{"compound": "AgPt3Au4Al8", "space_group": "P1, No. 1", "method": "PET-OMat-S (machine-learned potential)", "remark": "doubtful: the cell and its end members may not have kept one structure", "energy of mixing from AgAuAl2 and PtAuAl2 in the P-1 structure [meV/atom]": -6.155}
{"compound": "AgPtAu2Al4", "space_group": "P21", "method": "PET-OMat-S (machine-learned potential)", "remark": "doubtful: the cell and its end members may not have kept one structure", "energy of mixing from AgAuAl2 and PtAuAl2 in the P-1 structure [meV/atom]": -5.544}